crystal  space group  case  functional  remark  result
BaSrF2  R-3m  -  PET-MAD-S 1.6 (machine-learned potential)  -  elastic constant C44 18.14 GPa; Poisson's ratio (Hill average) 0.267; longitudinal speed of sound in a polycrystal 4.008 km/s; transverse speed of sound in a polycrystal 2.260 km/s; elastic Debye temperature 245.3 K
Pt₃Al  I4/mcm  lithium dopant on an aluminum site, 1 in every 8 substituted  r²SCAN+rVV10  doubtful: the cell's symmetry or starting geometry may have kept it from a lower structure  substitution energy 1.62 eV